Task: estimate the ωB97M-V/SMD//B3LYP-D4 result for the second intermediate in the aqueous oxidation of the Si-Si bond of Si(OH)3-SiH2OH (a cluster model of silicon) by H2O2 (3 further explicit waters, etchant at 1 mol/L, multistep oxidation; at this point: adduct).
Answer: Si-Si Wiberg bond order (bond to the leaving group) 0.84, intrinsic atomic orbital charge on the central Si 1.46 e and intrinsic atomic orbital charge on the leaving Si 0.77 e

Q: What does ωB97M-V/SMD//B3LYP-D4 give for the first transition state in the aqueous cleavage of the Si-Si bond of SiH(OSiH3)2-SiH3 (a cluster model of silicon's native oxide) by F⁻ with NH4⁺ (3 further explicit waters, etchant at 1 mol/L, its parts already together, associative path; at this point: Si-F forms)?
A: The Si-Si Wiberg bond order (bond to the leaving group) is 0.94, the intrinsic atomic orbital charge on the central Si is 1.19 e, the intrinsic atomic orbital charge on the leaving Si is 0.35 e and the Si-F Wiberg bond order (forming bond) is 0.20.